Calculated properties

Q: What does r2SCAN+SOC give for a lead-on-gold substitution (Pb_Au) in A15 Ti3Au (1 of 8 replaced)?
A: The substitution energy is 1.05 eV.

Task: estimate the r2SCAN+SOC result for a tin-on-antimony substitution (Sn_Sb) (site 2 of 3) in ordered In0.5Al0.5P0.25Sb0.75 in P1, #1 (1 of 12 replaced) (remark: doubtful: it includes the strain energy of another functional's geometry).
Answer: substitution energy 1.12 eV

Task: estimate the HSE06 result for Mg substituting for Cd (site 5 of 6) in Cd6SSe2Te3 in Cm (1 in 18) (remark: doubtful: it includes the strain energy of another functional's geometry).
Answer: substitution energy -1.30 eV

Task: estimate the r²SCAN result for a titanium-on-hafnium substitution (Ti_Hf) in HfNi2ZnAl4 in I4/mmm, #139 (1 of 4 replaced).
Answer: substitution energy 0.09 eV

Task: estimate the r2SCAN+SOC result for Cd substituting for Ga in Sc6Ga2N in Fm-3m (1 in 8).
Answer: substitution energy 0.67 eV

Q: What does HSE06 give for a nickel-on-copper substitution (Ni_Cu) in YCu4Al2 in I4/mmm, #139 (1 of 16 replaced)?
A: The substitution energy is -0.27 eV.

Task: estimate the PBEsol result for a silicon-on-platinum substitution (Si_Pt) (site 3 of 3) in tetragonal Pt3Al in P4/mbm, #127 (1 of 24 replaced).
Answer: substitution energy -0.88 eV

Task: estimate the HSE06 result for a gallium-on-zinc substitution (Ga_Zn) in Y3ZnN in Pnma, #62 (1 of 8 replaced).
Answer: substitution energy -0.69 eV

Task: estimate the HSE06 result for Hf substituting for Nb (12-fold site) in Nb5Se4 in I4/m (1 in 15).
Answer: substitution energy 0.04 eV

Task: estimate the PBEsol result for Pb substituting for Al in Al in I4/mmm (1 in 36).
Answer: substitution energy 1.40 eV

Q: What does r²SCAN give for a sulfur-on-vanadium substitution (S_V) (site 2 of 3) in Ba5V5O14 in P-3m1, #164 (1 of 5 replaced) (remark: doubtful)?
A: The substitution energy is 6.09 eV.

Q: What does PET-OMat-S (machine-learned potential) give for a silver-on-magnesium substitution (Ag_Mg) (8-fold site) in Mg4Sc5Au in P4/mmm, #123 (1 of 16 replaced)?
A: The substitution energy is -0.37 eV.

Q: What does PBEsol+D3(BJ) give for an arsenic-on-zinc substitution (As_Zn) in kesterite-type Cu2ZnSnS4 (1 of 4 replaced) (remark: doubtful: it includes the strain energy of another functional's geometry)?
A: The substitution energy is 3.16 eV.

Task: estimate the r2SCAN+D3(BJ) result for a phosphorus-on-nitrogen substitution (P_N) (site 2 of 8) in ordered In0.125Al0.875N in Pm, #6 (1 of 16 replaced) (remark: doubtful: it includes the strain energy of another functional's geometry).
Answer: substitution energy 3.34 eV

Task: estimate the MACE-MPA-0 (machine-learned potential) result for In substituting for Ge (site 1 of 3) in La2Cu3MnGe4 in C222 (1 in 12).
Answer: substitution energy 0.51 eV

Task: estimate the MS-B86bl result for P substituting for Se (next to 4 Zn) in HgZn3Se2Te2 in P3m1 (1 in 8) (remark: doubtful: it includes the strain energy of another functional's geometry).
Answer: substitution energy 1.16 eV